DFT results

Calculations on the cadmium zinc aluminum selenide Cd3Zn4Al4Se12 [P1, No. 1] with HSE06 yield a calculated lowest direct bandgap of 2.95 eV.
Calculations on Ti2GaN MAX phase with r²SCAN yield a volume of 12.9 Å³/atom.
Calculations on Ra2ScZrO5F [P4mm, No. 99] with HSE06 yield a calculated VBM–CBM gap of 4.28 eV.
Calculations on (NH4)3Zn5In2F15 [C2] with r²SCAN yield a D_calc of 4.30 g/cm³, an energy relative to the most stable decomposition products of 19 meV/atom and a cohesive energy of the solid of 3.51 eV per atom.